First-principles data

PBE gives V2W3Si3C in P63/mcm a density of 10.76 g/cm³, an energy above competing phases of 66 meV/atom, a cohesive energy of 6.69 eV/atom and a states at Fermi level of 0.90 per eV per atom.